Simulation summary

YZnSn2 (space group P4/nmm) was studied in r2SCAN, where its lowest q = 0 optical phonon frequency ν_opt (minus sign if imaginary) equals 50.42 cm^-1.
Within r2SCAN, YPdGa6 (space group P4/mmm) is found to have a cell volume per atom of 18.3 A^3/atom.
Within PBEsol, Na2HgBr3Cl (space group Amm2) is found to have an electron effective mass of 0.42 m0.
Sc2Al2AsS3 (space group Imm2) was studied in optB86b-vdW (remark: doubtful: it includes the strain energy of another functional's geometry), where its enthalpy of formation equals -1.20 eV/atom.